First-principles data

1. Ti<sub>2</sub>Sn<sub>3</sub>Se<sub>7</sub>Te<sub>3</sub> (space group P3m1): rev-vdW-DF2 ΔE<sub>f</sub> -0.5 eV atom⁻¹
2. intermetallic Mo<sub>3</sub>Ru<sub>2</sub>Cu<sub>3</sub> (space group R32): GGA-PBEsol ΔE<sub>f</sub> 0.3 eV atom⁻¹
3. PbCdSeTe (space group P4/nmm), at 4 GPa: r2SCAN meta-GGA (remark: doubtful) 589 nm reflectivity 47.18 %, real part of the complex refractive index at 589 nm 4.114
4. LaCu2BiO2Se2 (space group Cmm2): GGA-PBEsol photon energy at which the absorption coefficient reaches 10 μm⁻¹ 1.741 eV, 589 nm reflectivity 37.54 %, real part of the complex refractive index at 589 nm 3.835, extinction coefficient k at 589 nm 1.087, real part of the complex refractive index at 193 nm 1.912, extinction coefficient k at 193 nm 2.359
5. Cu<sub>2</sub>SiSe<sub>3</sub> (space group Cc): r2SCAN meta-GGA ΔE<sub>f</sub> -0.4 eV atom⁻¹
6. Si<sub>2</sub>SbTe<sub>2</sub>Se (space group Pm): r2SCAN+rVV10 volumetric mass density 5.255 g/cm3, average nearest-neighbor distance 2.599 Å, a-axis length 8.293 Å, lattice constant b 3.781 Å, unit-cell edge length c 10.33 Å, lattice angle β of the conventional cell 92.94 deg
7. ordered PbSnS<sub>0.5</sub>Te<sub>1.5</sub> (space group Pmmm): r2SCAN meta-GGA mean atomic volume 32 Å^3/atom
8. V3CrC4 (space group P4/mmm): MACE-MPA-0 (machine-learned potential) mean atomic volume 9 Å^3/atom
9. ordered Y<sub>3</sub>Ag<sub>2</sub>Al<sub>0.5</sub>Ga<sub>0.5</sub> (space group C2/m), +0.8% biaxial strain in the (010) plane: PET-MAD-S 1.6 (machine-learned potential) strain-induced change in total energy 1.081 meV per atom, half-trace of the in-plane stress tensor (compression negative) 0.932 GPa
10. calcium bismuth oxide (Ca<sub>2</sub>Bi<sub>2</sub>O<sub>7</sub>) (space group C2/m): GGA-PBEsol effective mass of electrons 0.38 mₑ
11. AsAl3N2P2 (space group P3m1): OFR2 mean density of states in a window of roughly ±0.2 eV centred on E<sub>F</sub> 0.297 states/eV per atom
12. post-perovskite Al<sub>2</sub>O<sub>3</sub>, at 6 GPa: HSE06 hybrid DFT theoretical direct band gap 6.825 eV; vs observed: Al2O3 (sapphire, R-3c) at ambient pressure: band gap = 9.0 eV (300 K)
13. GeH<sub>3</sub>BCl<sub>5</sub>NSi (space group P2<sub>1</sub>/m), at 1 GPa: GLLB-SC effective mass of electrons 2.96 mₑ
14. iron nickel silicide (Fe<sub>5</sub>Ni<sub>6</sub>Si) (space group C2/m): GGA-PBEsol net spin moment 1.2 μB per atom
15. U<sub>2</sub>N<sub>3</sub>I<sub>3</sub> (space group Pm): r2SCAN+rVV10 maximum local spin moment 0.214 μ_B
16. intermetallic MoMn<sub>3</sub> (space group Cmcm): GGA-PBEsol mean atomic volume 12 Å^3/atom
17. iron thallium oxide (Fe<sub>2</sub>TlO<sub>3</sub>) (space group Cmcm): PBEsol+DMFT largest persistent d-electron local moment in the paramagnet 3.276 μ_B, largest instantaneous d-shell magnetic moment 3.415 μ_B
18. C<sub>48</sub>H<sub>20</sub>I<sub>4</sub> (space group P-1): HSE06+D3(BJ) (remark: doubtful) effective mass of electrons 2.53 mₑ
19. Mn4GaPb3 (space group R3): SevenNet-l3i5 (machine-learned potential) ΔE<sub>f</sub> 0.3 eV atom⁻¹
20. MgCdPd4Ga2 (space group P4/mmm): vdW-DF2 mean atomic volume 17 Å^3/atom
21. ScRb<sub>2</sub>SbTe<sub>4</sub> (space group P2/m): r2SCAN meta-GGA theoretical direct band gap 1.391 eV
22. cubic PbCsCl<sub>3</sub>: GW (G0W0@LDA) theoretical direct band gap 3.193 eV
23. Cu<sub>3</sub>AsTe<sub>4</sub> (space group I-42m), +3% shear strain between [110] and [001]: rVV10 mean density of states in a window of roughly ±0.2 eV centred on E<sub>F</sub> 0.398 states/eV per atom
24. ordered Sn<sub>1.5</sub>Ge<sub>1.5</sub>Cl<sub>8</sub> (space group P1): HSE06 hybrid DFT effective mass of electrons 1.43 mₑ
25. iridium molybdenum oxide (IrMoO<sub>5</sub>) (space group Amm2), at 4 GPa: PET-OMat-S (machine-learned potential) mean atomic volume 13 Å^3/atom
26. intermetallic YNiLi (space group Pmma): WC mean density of states in a window of roughly ±0.2 eV centred on E<sub>F</sub> 0.764 states/eV per atom
27. potassium magnesium copper selenide (KMgCuSe<sub>2</sub>) (space group P2/c): GGA-PBEsol effective mass of electrons 0.34 mₑ
28. K4Cd4As2BiSb (space group I4mm), -3.6% biaxial strain in the (110) plane: HSE06 hybrid DFT theoretical direct band gap 0.478 eV, strain-induced change in total energy 15.88 meV per atom, half-trace of the in-plane stress tensor (compression negative) -2.507 GPa
29. C<sub>5</sub>H<sub>12</sub>N<sub>2</sub>S (space group P2<sub>1</sub>/c), at 0.5 GPa: r2SCAN+D3(BJ) (remark: without LO-TO splitting) maximum zone-center phonon frequency (no LO-TO splitting) 3360 cm^-1
30. C<sub>28</sub>H<sub>14</sub>Cl<sub>2</sub>N<sub>4</sub> (space group P-1), +2.25% biaxial strain in the (001) plane: r2SCAN+D3(BJ) strain-induced change in total energy 0.540 meV per atom, half-trace of the in-plane stress tensor (compression negative) 0.342 GPa
31. hafnium zirconium platinum antimonide (Hf<sub>3</sub>Zr<sub>3</sub>PtSb<sub>2</sub>) (space group P-62m), +1% biaxial strain in the (11-20) plane: r2SCAN meta-GGA mean density of states in a window of roughly ±0.2 eV centred on E<sub>F</sub> 0.589 states/eV per atom, strain-induced change in total energy 2.992 meV per atom, half-trace of the in-plane stress tensor (compression negative) 2.174 GPa
32. ZrSiSe<sub>4</sub> (space group I4<sub>1</sub>/a): LAK (remark: doubtful: it includes the strain energy of another functional's geometry) ΔE<sub>f</sub> -0.7 eV atom⁻¹